Computed values

HfNbCr$_4$ [F$\bar{4}$3m], +1.5% (110) biaxial strain; DFT-PBEsol; DOS within ~0.2 eV of E$_F$: 0.648 states/eV per atom; E$_{strain}$: 6.467 meV atom⁻¹; mean in-plane stress (negative in compression): 4.813 GPa
IrNi$_5$ [Cmmm], -1.5% (010) biaxial strain; SevenNet-l3i5 (machine-learned potential); wavenumber of the lowest-lying optical phonon at the Brillouin zone centre (negative if imaginary): 131.2 cm-1
Ga$_2$Al$_5$As$_4$Sb$_3$ [R3m]; optB86b-vdW; theoretical band gap: 0.00 eV
AgGaSnS4 [I-4]; mBEEF; theoretical band gap: 1.85 eV
ordered Sn$_{0.5}$Ge$_{0.5}$ [P3m1], -0.75% (11$\bar{2}$0) biaxial strain; DFT-PBEsol; E$_{strain}$: 1.035 meV atom⁻¹; mean in-plane stress (negative in compression): -0.791 GPa
Cs4KCuO2Te [P4/mmm]; DFT-PBEsol; elastic modulus C$_{33}$: 42.09 GPa; elastic modulus C$_{44}$: 4.88 GPa; polycrystalline Poisson's ratio ν (Hill average): 0.336; speed of sound (longitudinal, polycrystalline): 2.684 km/s; polycrystalline transverse sound velocity: 1.333 km/s; Debye temperature Θ$_D$ from the average sound velocity: 136.6 K
Ta$_2$AgPdAl$_2$ [C2/m]; r2SCAN+rVV10; DOS within ~0.2 eV of E$_F$: 0.613 states/eV per atom
Pd$_4$AgGaP [P4/mmm], constrained to the Pd$_4$CuGaP lattice; r2SCAN-L; theoretical band gap: 0.00 eV